DFT results

Task: estimate the DFT (r2SCAN) result for a Si dangling bond (backed by two O and one Si) with added O near the interface of SiO2 on Si0.75Ge0.25(110) strained to Si (1.4 Å into the amorphous SiO2 from interface 1) (remark: one site in one model; the site was built around H, so may be tight; a lower structure may be missing; the passivant also bonds to other atoms; not checked against measurements).
Answer: E<sub>b</sub>(O) at constant q = -1 (vs. free O atom, E<sub>b</sub> > 0 means bound) 8.59 eV, binding energy relative to an isolated O atom (positive if bound) with the Fermi level at the valence band maximum of Si<sub>0.75</sub>Ge<sub>0.25</sub> 7.58 eV, binding energy with respect to free atomic oxygen for a mid-gap Fermi level in Si<sub>0.75</sub>Ge<sub>0.25</sub> (positive means favourable) 7.90 eV and energy gain on capture of a neutral O atom from vacuum (Fermi level at the Si<sub>0.75</sub>Ge<sub>0.25</sub> conduction-band minimum, positive if exothermic) 8.18 eV